Computed values

Q: What does DFT (r2SCAN) give for Hf3Ti3CoAs2 (space group P-62m)?
A: The interband ε2 (3 eV) is 18 and the interband ε2 (5 eV) is 11.

Task: estimate the r2SCAN+rVV10 result for CdPuRbTe3 (space group Cmcm, no. 63).
Answer: nearest neighbours (Cd–Te) 2.79 Å, nearest neighbours (Pu–Te) 3.16 Å and nearest neighbours (Rb–Te) 3.65 Å

Task: estimate the DFT (r2SCAN) result for Li6O7Ti2 (space group P-1, no. 2).
Answer: formation energy -2.70 eV per atom

Q: What does r2SCAN+rVV10 give for BaBi2Hf (space group R-3m, no. 166)?
A: The interband ε2 (0.5 eV) is 5.3, the interband ε2 (0.75 eV) is 12, the interband ε2 (1 eV) is 23, the interband ε2 (1.25 eV) is 22, the interband ε2 (1.5 eV) is 18 and the interband ε2 (2 eV) is 11.

Q: What does DFT (r2SCAN) give for Sr2LaPd4Ge4 (space group Immm)?
A: The mean Bader basin volume (Sr) is 18.4 Å³, the mean Bader basin volume (La) is 22.9 Å³, the mean Bader basin volume (Pd) is 23.1 Å³ and the mean Bader basin volume (Ge) is 21.6 Å³.

Q: What does hybrid DFT (HSE06) give for C10H10BCl2F4Mo (space group Pmmn)?
A: The sizes of the largest moments within atomic spheres (Mo) is 0.68 μB.

Task: estimate the r2SCAN+rVV10 shifted to the HSE06 gap result for AgBaBr3 (space group C2/m, no. 12).
Answer: refractive index at long wavelengths 1.89, electronic permittivity 3.57, refractive index at 589 nm 1.93, birefringence at long wavelengths 0.042, birefringence at 589 nm 0.048 and Abbe number 28

Task: estimate the hybrid DFT (HSE06) result for Na3O6RuTl2 (space group C2/m, no. 12).
Answer: sizes of the largest moments within atomic spheres (Ru) 0.88 μB

Q: What does DFT (r2SCAN) give for CaPt2 (space group P63/mmc)?
A: The interband ε2 (3 eV) is 13 and the interband ε2 (5 eV) is 4.7.

Q: What does DFT (r2SCAN) give for Ga9Pd2Sc3 (space group Immm, no. 71)?
A: The mean Bader basin volume (Sc) is 12.1 Å³, the mean Bader basin volume (Pd) is 19.3 Å³ and the mean Bader basin volume (Ga) is 17.6 Å³.

Task: estimate the r2SCAN + SOC result for BaO6PoTi (space group P-31c, no. 163).
Answer: valence spin splitting 0.00 meV, valence spin splitting coefficient α 0.00 eV Å, conduction spin splitting 0.00 meV and conduction spin splitting coefficient α 0.00 eV Å

Q: What does r2SCAN+U shifted to the HSE06 gap give for Cl6InNaU (space group P-31c, no. 163)?
A: The onset of direct absorption at 1 per μm is 2.89 eV, the calculated onset above band gap is 0.15 eV, the onset of direct absorption at 10 per μm is 5.27 eV, the direct absorption at 589 nm is 0.00 per μm and the efficiency of an ideal solar cell 0.5 μm thick by direct absorption is 5.0 %.

Task: estimate the DFT (r2SCAN) result for GaPt2ScSr (space group I-4m2, no. 119).
Answer: plasma frequency 3.99 eV, rms Fermi velocity 4.79 ×10⁵ m/s, resistivity times mean free path 15.8 ×10⁻¹⁶ Ω m², lowest plasma frequency 3.80 eV, highest plasma frequency 4.08 eV and resistivity times mean free path along best axis 14.3 ×10⁻¹⁶ Ω m²

Q: What does DFT (r2SCAN) give for Ca2ClO4V (space group Pbcm, no. 57)?
A: The electron mass (along b) is 3.8 m_e, the electron mass (along c) is 8.5 m_e and the electron mass (along a) is 22 m_e.

Q: What does r2SCAN shifted to the HSE06 gap + SOC give for Bi2CsMg2Na (space group P4mm, no. 99)?
A: The refractive index at long wavelengths is 3.35, the electronic permittivity is 11.2, the refractive index at 589 nm is 3.56, the birefringence at long wavelengths is 0.431, the birefringence at 589 nm is 0.097 and the onset of direct absorption at 1 per μm is 0.41 eV.

Task: estimate the DFT (r2SCAN) result for Pt2TiIn (space group Pmmn).
Answer: calculated band gap 0.00 eV